{"formula": "amorphous Al2O3 with 7.2 OH groups/nm²", "case": "surface O atom (bonded to H and 2 Al, and to Hf of the adsorbate; donating an H bond to O; 1.5 Å below the adsorbate-free surface's top heavy atom) beside intact adsorbed Hf(OMe)4, surface coverage 0.90 nm⁻²", "xc": "HSE06 ΔSCF on r2SCAN+rVV10 geometries", "remark": "its lab check passed, but had no case like this; one small patch, and a learned potential made the glass; the surface is metastable, as it has a lower form; partly dissociated, with a bond stretched by over 18%; a bond of the surface opens", "BE(O 1s) relative to E_vac of the surface prior to adsorption (single-line experimental calibration) [eV]": 537.44, "binding energy offset of the oxygen 1s photoemission peak from the substrate's own peak [eV]": 1.45}
{"formula": "V_O–F complex near the a-HfO2/a-InGaZnO4 interface", "case": "in the amorphous InGaZnO4, 1.0 Å away from interface 1", "xc": "HSE", "remark": "one site in one model; this method missed its lab check", "isotropic hyperfine coupling constant A_iso of the 115In nucleus with the most spin density, charge state 0 [MHz]": 5951.1}
{"formula": "Pt3Ti", "sg": "Pm-3m", "case": "superlattice extrinsic stacking fault on (111), with a shift of 1/3[-1-12] on each of two neighbouring planes", "xc": "r²SCAN", "remark": "rough", "dilatation normal to the fault plane [Å]": 0.01}
{"formula": "amorphous indium gallium zinc oxide with an atomic ratio of In:Ga:Zn = 2:1:1", "case": "O atom (bonded to 2 In and 1 Ga; 2.81 Å from the defect) at interstitial H (charge +1; as a hydroxyl; nearest metals Zn at 2.5 Å, In at 2.5 Å, In at 2.6 Å, Ga at 2.7 Å and In at 3.1 Å)", "xc": "r²SCAN", "remark": "such values missed their lab check; a learned potential made the glass", "¹⁷O NMR quadrupolar coupling parameter C_Q [MHz]": 5.76, "EFG tensor asymmetry": 0.54}